First-principles data

Mo4SSe7 [No. 6], uniaxial strain ∥ [100]: -1.2%; PET-MAD-S 1.6+D3(BJ) (machine-learned potential); volume 20.2 Å³ per atom
PbSi7C5Ge3 [No. 6]; PET-OMat-S (machine-learned potential) (remark: doubtful: the cell isn't fully relaxed); volume 15.1 Å³ per atom
Mo4W4Nb3Ta [No. 8]; DFT-PBE; volume 16.6 Å³ per atom
KHP2O6 [No. 155]; MACE-MPA-0 (machine-learned potential); volume 8.3 Å³ per atom